With harmonic transition-state theory on RPBE//rev-vdW-DF2, we obtain for NH3* → NH2* + H* on Mo(110) precovered with 2.7 N(CH3)2/nm² (lateral cell area: 1.12 nm²) (remark: any barrier to entering the layer is left out) a log10 of the reaction probability per collision from the gas (300 °C, if the layer doesn't block it) of -5.2.